First-principles data

## La5InS4 in I4/m
r2SCAN results
phonon-limited resistivity at 300 K along the best direction in r2SCAN: 33.21 μΩ cm
ratio of the highest to the lowest resistivity by direction in r2SCAN: 1.48
phonon-limited resistivity at 77 K by Ziman's formula in r2SCAN: 7.29 μΩ cm
rise of the phonon-limited resistivity with temperature at 300 K in r2SCAN: 0.357 % per K
Drude lifetime of the electrons at 300 K in r2SCAN: 13.5 fs
plasma energy in r2SCAN: 2.92 eV

## Zr4BeB3N2 in R3m
r2SCAN results
shear modulus: 175 GPa
Young's modulus: 419 GPa